DFT results

When the asymmetric Σ3 [11̄0] tilt grain boundary with (221̄)/(001) boundary planes in fcc Ir is calculated with LAK + Landauer transport (remark: the same calculation in r2SCAN missed its lab check), the resistance–area product (RA) is 0.505 fΩ m², the mean electron reflection probability for incidence from the (221̄) grain is 48.9 %, the mean electron reflection probability for incidence from the (001) grain is 50.6 % and the Landauer conductance divided by cross-sectional area is 0.9853 ×10¹⁵ S/m².

We ran HSE06 on r2SCAN+rVV10 geometries on antipolar orthorhombic (Pbca) Hf0.5Zr0.5O2 with Al on 12.5% of the cation sites, Ce on 6.25% of the cation sites and compensating vacancies on 3.12% of the O sites (stress-free, one quasi-random Hf13Zr13Al4Ce2O62 cell) (remark: not checked against measurements) and found that its calculated band gap (counting any defect levels) is 3.44 eV.

When the wet-etch step in which HF and H₃O⁺ in water jointly break the Si-O bond of the SiO₂ cluster model SiF₃-OSi(OH)₂F (3 additional explicit water molecules, 1 M preassociated etchant, associative pathway) is calculated with ωB97M-V/SMD//B3LYP-D4 (remark: this method missed its lab check), the electronic energy ΔE of the prereaction complex referenced to the free reactants is -51.0 kJ/mol, the electronic energy of the first transition state (Si–F bond formation with hydrogen transfer) with respect to the isolated reactants is -43.1 kJ/mol, the electronic energy of formation of the first intermediate (adduct) from the isolated reactants is -69.0 kJ/mol, the TS2 electronic energy referenced to the free reactants (Si-O bond-forming step) is -46.6 kJ/mol, the INT2 (adduct) electronic energy relative to infinitely separated reactants is -57.3 kJ/mol and the ΔE(TS3, H transfer) relative to isolated reactants is -51.0 kJ/mol.

When the first intermediate in the aqueous cleavage of the In-Sb bond of InCl2(H2O)-SbH2 (a cluster model of InSb) by HCl (3 further explicit waters, etchant at 1 mol/L, its parts already together, a path on which the metal first binds the new group; at this point: with the bond whole and a new group other than water on the metal) is calculated with ωB97M-V/SMD//B3LYP-D4, the Wiberg bond index (WBI) for the In-Sb bond to the departing group is 0.98, the charge of the central In in Knizia's intrinsic atomic orbital scheme is 0.82 e and the intrinsic atomic orbital (IAO) charge of the departing antimony is 0.15 e.

We ran r2SCAN with HSE06 band edges on the Re_La defect in hexagonal La₂O₃ and found that its E_ZPL (hole capture, initial charge 0) is 2.86 eV, its Franck–Condon shift for hole capture at charge 0 is 1.03 eV, its average phonon energy for hole capture in charge state 0 is 71 meV, its Huang–Rhys factor (lower bound) for hole capture in the 0 charge state is 14.5, its ΔEb (classical, nonradiative hole capture, q = 0) is 0.81 eV and its PL FWHM (300 K, hole capture, initial charge 0) is 0.68 eV.

When MoOCl4 adsorbed on AlN(0001) with 3/4 ML NH₂ and 1/4 ML NH₃ on the top-layer Al atoms (cell footprint 1.00 nm²) is calculated with rev-vdW-DF2//r2SCAN+rVV10 (remark: not checked against measurements; an electron probably moves on adsorption; the adsorbed molecule is an ion; the polar slab has an unscreened field), the non-dissociative adsorption energy (negative if bound) is -0.75 eV.

When the reaction C3H9OSi* + H2 → C3H10OSi + H* at a full inhibitor layer of (dimethylamino)trimethylsilane (bound by SiMe3(NMe2) + H* → SiC3H9* + C2H7N; 3.9 per nm²) on non-crystalline Ta₂O₅ with 4.7 surface OH groups per square nanometer (cell footprint 1.27 nm²) is calculated with r2SCAN+rVV10 (remark: one patch of a glass that a learned potential made; the slab has a lower form), the bond distance of the new H-Ta bond in the final state is 1.83 Å.

We ran ωB97M-V without VV10//ωB97X-D3(BJ) on gaseous As(iPr)Cl2 (name: dichloro(isopropyl)arsine) (remark: not checked against measurements) and found that its average static electronic dipole polarizability is 14.5 Å³.

We ran r2SCAN+rVV10 on the band of the Ge-B stretch of BH2 bonded to two Ge (mixed with the skeletal bend at Ge bonded to B, Ge and two Si; the lower in wavenumber of 2 such; one mode per cell) at the reacting site after the step BH3(g) → BH2* + H* (at the two atoms of one dimer (bare Ge and bare Ge)) on clean Si(001)-2×1 (2.4 nm² cell) (remark: the product may have lower forms) and found that its average length of the stretching bonds is 2.215 Å, its longitudinal interatomic force constant (Cartesian IFC) of the bond is 3.0 eV/Å² and its relative weight of the specified vibration in the band is 65 %.

We ran r2SCAN+rVV10 on one Ne atom in porous organosilicate glass (SiCOH) with two methyl groups to three Si (modelled as Si27C18O45H54) (at one cell's lowest site, centred 2.46 Å from the nearest atom of the undisturbed glass, closest contact Ne to H 2.54 Å, at rest) (remark: the glass is a bond-switching model) and found that its harmonic vibrational frequency of the guest's highest mode with the glass atoms frozen is 50 cm⁻¹.

We ran r2SCAN+rVV10//rev-vdW-DF2 on IrH(PF3)3 adsorbed on Si-terminated IrSi(011) (axes b < a < c) (remark: the same calculation in rev-vdW-DF2 missed its lab check) and found that its ΔE_form (ref. Ir(s), HF(g), PH₃(g), H₂(g)) is -8.96 eV.

When aqueous Si-O scission with F⁻ as the etching species (Si(OH)₂F-OSiH₃ cluster for SiO₂) (3 additional explicit H₂O, etchant at 1 mol L⁻¹, associative reaction path) is calculated with r2SCAN-D4/SMD//B3LYP-D4 (remark: this method missed its lab check), the Gibbs energy change ΔG for forming the prereaction complex from the separated reactants at 25 °C is -0.8 kJ/mol, the relative Gibbs energy of TS1 (Si-F formation, 25 °C, separated reactants taken as zero) is 15.9 kJ/mol, the G_rel of the intermediate (adduct, 25 °C, separated reactants as reference) is -2.9 kJ/mol, the G(TS2) − G(separated reactants) for the Si–O bond-breaking step at 25 °C is 45.9 kJ/mol and the Gibbs free energy change from the separated reactants to the product complex at 25 °C is 6.5 kJ/mol.